Simulation summary

gas-phase dissociative ionization e⁻ + aniline → Ph⁺ + NH2 + 2 e⁻; CCSD(T)//ωB97X-D3(BJ); thermochemical threshold energy at 0 K: 12.63 eV
reaction GeF(NH₂)(g) + e⁻ → Ge(NH₂)⁺(g) + F⁻(g) + e⁻; PBE0-D3(BJ)//ωB97X-D3(BJ) (remark: not checked against measurements); thermochemical threshold energy at 0 K: 9.04 eV
gas-phase electron-impact dissociative ionization e + ZnCl(OH) → Zn(OH)⁺ + Cl + 2e; CCSD(T)//ωB97X-D3(BJ) (remark: not checked against measurements); thermochemical threshold energy at 0 K: 13.16 eV
the gas-phase dissociative ionization e⁻ + Si(OMe)3(OCH2CF3) → Si(OMe)3⁺ + OCH2CF3 + 2 e⁻; PBE0-D3(BJ)//ωB97X-D3(BJ) (remark: not checked against measurements); thermochemical threshold energy at 0 K: 11.29 eV
gas-phase ion-pair formation e⁻ + nOctSH → CH3CH2CH2CH2CH2CH2CH2CH2⁺ (rearranged) + SH⁻ + e⁻, parent molecule: 1-octanethiol; ωB97M-V//ωB97X-D3(BJ) (remark: not checked against measurements); thermochemical threshold energy at 0 K: 7.62 eV
gas-phase dissociative ionization e⁻ + ZrCl(NMe2) → ZrCl⁺ + NMe2 + 2 e⁻; ωB97M-V//ωB97X-D3(BJ) (remark: not checked against measurements; a ground state's spin is unsure); thermochemical threshold energy at 0 K: 10.48 eV
IrI⁻ formation by electron attachment to gas-phase IrI₂ with loss of a neutral iodine atom; PBE0-D3(BJ)//ωB97X-D3(BJ) (remark: not checked against measurements; includes a large, rough spin-orbit shift; a ground state's spin is unsure); thermochemical threshold energy at 0 K: 0.95 eV
gas-phase dissociative ionization e⁻ + In(OMe)3 → In(OMe)2 + OCH3⁺ (rearranged) + 2 e⁻; B2GP-PLYP-D3(BJ)//ωB97X-D3(BJ) (remark: not checked against measurements); thermochemical threshold energy at 0 K: 10.00 eV
dissociative ionization of gaseous ReO₂F into ReOF + O⁺ + 2 e⁻ by electron impact; PBE0-D3(BJ)//ωB97X-D3(BJ) (remark: not checked against measurements); thermochemical threshold energy at 0 K: 20.59 eV
gas-phase dissociative electron attachment e⁻ + Zr(allyl)Cl3 → Zr(allyl)Cl2⁻ + Cl; r2SCAN-D4//ωB97X-D3(BJ) (remark: not checked against measurements); thermochemical threshold energy at 0 K: 3.23 eV
gas-phase dissociative electron attachment e⁻ + MoCl5(NMe3) → MoCl4(NMe3)⁻ + Cl; r2SCAN-D4//ωB97X-D3(BJ) (remark: not checked against measurements); thermochemical threshold energy at 0 K: -0.43 eV
gas-phase electron-impact dissociative ionization e + InBr₃(C₂H₄) → InBr₂(C₂H₄)⁺ + Br + 2e; PBE0-D3(BJ)//ωB97X-D3(BJ) (remark: not checked against measurements); thermochemical threshold energy at 0 K: 10.33 eV
dissociative ionization of gaseous Si₂H₅Cl into SiH₃SiHCl + H⁺ + 2 e⁻ by electron impact, parent molecule: chlorodisilane; B2GP-PLYP-D3(BJ)//ωB97X-D3(BJ) (remark: not checked against measurements); thermochemical threshold energy at 0 K: 17.24 eV
the gas-phase dissociative ionization e⁻ + styrene → Ph + C2H3⁺ + 2 e⁻; r2SCAN-D4//ωB97X-D3(BJ); thermochemical threshold energy at 0 K: 13.35 eV
the gas-phase ion-pair formation e⁻ + nPr → C2H4⁺ + CH3⁻ + e⁻, parent molecule: propyl radical; CCSD(T)//ωB97X-D3(BJ) (remark: not checked against measurements); thermochemical threshold energy at 0 K: 11.36 eV
electron-impact polar dissociation of Pt(O₂CH) gas to O₂CH⁻ + Pt⁺; PBE0-D3(BJ)//ωB97X-D3(BJ) (remark: not checked against measurements; includes a large, rough spin-orbit shift); thermochemical threshold energy at 0 K: 8.57 eV
gas-phase dissociative electron attachment e⁻ + SiPhCl2 → SiCl2⁻ + Ph; PBE0-D3(BJ)//ωB97X-D3(BJ) (remark: not checked against measurements); thermochemical threshold energy at 0 K: 1.28 eV
gas-phase ion-pair formation e⁻ + NtBu → tBu⁻ + N⁺ + e⁻, parent molecule: tert-butylnitrene; PBE0-D3(BJ)//ωB97X-D3(BJ) (remark: not checked against measurements); thermochemical threshold energy at 0 K: 18.04 eV
gas-phase dissociative ionization e⁻ + GeMe2Cl → GeMe2⁺ + Cl + 2 e⁻; r2SCAN-D4//ωB97X-D3(BJ) (remark: not checked against measurements); thermochemical threshold energy at 0 K: 11.09 eV
gas-phase dissociative ionization e⁻ + TaO(OMe)2 → TaO(OMe) + OCH3⁺ (rearranged) + 2 e⁻; r2SCAN-D4//ωB97X-D3(BJ) (remark: not checked against measurements); thermochemical threshold energy at 0 K: 12.43 eV
dissociative electron capture by HfCl(OH) in the gas phase giving HfCl + OH⁻; CCSD(T)//ωB97X-D3(BJ) (remark: not checked against measurements; the spin-orbit correction may lower a closed shell slightly too much); thermochemical threshold energy at 0 K: 4.04 eV
dissociative ionization of gaseous BeBr by electron impact to give Be + Br⁺ + 2 e⁻; B2GP-PLYP-D3(BJ)//ωB97X-D3(BJ) (remark: not checked against measurements); thermochemical threshold energy at 0 K: 14.92 eV
the gas-phase ion-pair formation e⁻ + WF5(SMe) → WF5⁻ + SMe⁺ + e⁻; r2SCAN-D4//ωB97X-D3(BJ) (remark: not checked against measurements); thermochemical threshold energy at 0 K: 9.60 eV
gas-phase dissociative electron attachment e⁻ + i-C3F7 → CF3CCF3 + F⁻, parent molecule: heptafluoroisopropyl radical; ωB97M-V//ωB97X-D3(BJ) (remark: not checked against measurements); thermochemical threshold energy at 0 K: 1.85 eV
gas-phase dissociative electron attachment e⁻ + SnMe3(CF3) → SnMe2(CF3)⁻ + CH3; ωB97M-V//ωB97X-D3(BJ) (remark: not checked against measurements); thermochemical threshold energy at 0 K: 0.66 eV
gas-phase dissociative electron attachment e⁻ + HMe-amd → CH3NCCH3 + NHMe⁻, parent molecule: N,N'-dimethylacetamidine; r2SCAN-D4//ωB97X-D3(BJ) (remark: not checked against measurements); thermochemical threshold energy at 0 K: 3.38 eV
dissociative ionization of gaseous HNO₃ into HONO + O⁺ + 2 e⁻ by electron impact, parent molecule: nitric acid; r2SCAN-D4//ωB97X-D3(BJ); thermochemical threshold energy at 0 K: 17.18 eV
gas-phase dissociative electron attachment e⁻ + AsMe2(SMe) → AsMe(SMe)⁻ + CH3; CCSD(T)//ωB97X-D3(BJ) (remark: not checked against measurements); thermochemical threshold energy at 0 K: 1.37 eV
gas-phase dissociative ionization e⁻ + SiMe3(iPr) → SiMe2(iPr) + CH3⁺ + 2 e⁻; ωB97M-V//ωB97X-D3(BJ) (remark: not checked against measurements); thermochemical threshold energy at 0 K: 13.77 eV
the gas-phase dissociative electron attachment e⁻ + GeMe(OH)3 → GeMe(OH)2 + OH⁻; r2SCAN-D4//ωB97X-D3(BJ) (remark: not checked against measurements); thermochemical threshold energy at 0 K: 2.74 eV
gas-phase ion-pair formation e⁻ + Si(OMe)3 → Si(OMe)2⁺ + OCH3⁻ + e⁻; CCSD(T)//ωB97X-D3(BJ) (remark: not checked against measurements); thermochemical threshold energy at 0 K: 9.89 eV
dissociative ionization of gaseous MgBr(OH) into Mg(OH) + Br⁺ + 2 e⁻ by electron impact; PBE0-D3(BJ)//ωB97X-D3(BJ) (remark: not checked against measurements); thermochemical threshold energy at 0 K: 15.83 eV